compound & symmetry & method & result \\
\hline
Al4As3P & P-43m & DFT-PBE & hole mass (harmonic mean over directions) 0.254 m_e; shear modulus (Hill average) 41.40 GPa; Young's modulus (Hill average) 104.0 GPa; highest zone-centre vibration of the computed cell 386.0 cm⁻¹; energy of mixing from AlP and AlAs in the F-43m structure 5.819 meV/atom; Poisson's ratio (Hill average) 0.256 \\
Hf2ZrSnO8 & Cm & DFT-r2SCAN & elastic Debye temperature 364.5 K \\